First-principles data

According to DFT (PBE), ordered K₀.₈Na₀.₂Cl [R3̄m] ((0001) in-plane biaxial strain of +2.4%) has an E(ε) − E(0) of 2.837 meV per atom and an average in-plane stress (tensile positive) of 0.622 GPa.
According to PET-OMat-S (machine-learned potential), TiAs [Fm3̄m] ((001) in-plane biaxial strain of -1.5%) has an E(ε) − E(0) of 7.520 meV per atom and an average in-plane stress (tensile positive) of -4.772 GPa.
At the PET-OMat-S (machine-learned potential) level, Ru₂Rh [Cmcm] (ε_[100] = -2.4%, uniaxial) shows an E(ε) − E(0) of 11.12 meV per atom and a uniaxial stress (tension positive) of -11.06 GPa.
According to DFT (LDA), GeBi2Sb2Te7 [P3m1] (-1.5% biaxial strain in the (0001) plane) has an E(ε) − E(0) of 3.598 meV per atom and an average in-plane stress (tensile positive) of -1.227 GPa.
At the DFT (LDA) level, KNbO₃ [P4mm] ((001) in-plane biaxial strain of +1.5%) shows an E(ε) − E(0) of 7.020 meV per atom and an average in-plane stress (tensile positive) of 6.216 GPa.
At the DFT (PBEsol) level, ordered In₀.₅Ga₀.₅P [P3m1] ((0001) in-plane biaxial strain of +1.2%) shows an E(ε) − E(0) of 3.006 meV per atom and an average in-plane stress (tensile positive) of 1.819 GPa.
According to MACE-MPA-0 (machine-learned potential), LaLuTa₂O₈ [C2] ((100) in-plane biaxial strain of -3.6%) has an E(ε) − E(0) of 29.69 meV per atom and an average in-plane stress (tensile positive) of -10.96 GPa.
According to DFT (PBE), Ti₂CSn MAX phase [P6₃/mmc] (sheared by +1.5% between the [112̄0] and [11̄00] axes) has an E(ε) − E(0) of 0.864 meV per atom and a tangential stress of 1.259 GPa.